DFT-HSE06 run on 4H-SiC, pair made of a S atom occupying a C lattice site and an O atom occupying a C lattice site (S(C)–O(C)), 4H polytype, charge +1, spin 1/2, on the hexagonal site of C and the hexagonal site of C, about C1 symmetry, nucleus: Si with 1 O at 1.81 Å and 3 C at 1.84 to 1.87 Å, with the most spin (remark: probably depends on the cell's size; sensitive to the k-mesh; rough, as it's sensitive to the k-mesh; the isotropic part lacks core polarization) finished: ²⁹Si isotropic hf coupling (Axx + Ayy + Azz)/3 = -16.2 MHz, ²⁹Si dipolar hyperfine coupling T (A∥ = a_iso + 2T) = -11.2 MHz
DD-PBE0 on HSE06 geometries run on diamond cubic Si, pair made of a Cl interstitial defect and substitutional Se (Cl(i)–Se(Si)), charge 0, spin 1/2, about Cs symmetry, nucleus: Si with 3 Si at 2.34 to 2.35 Å and 1 Se at 2.41 Å, 4.15 Å from the atom with the most spin (remark: probably depends on the cell's size; sensitive to the k-mesh; the isotropic part lacks core polarization) finished: ²⁹Si isotropic hf coupling (Axx + Ayy + Azz)/3 = -4.94 MHz, ²⁹Si dipolar hyperfine coupling T (A∥ = a_iso + 2T) = -5.32 MHz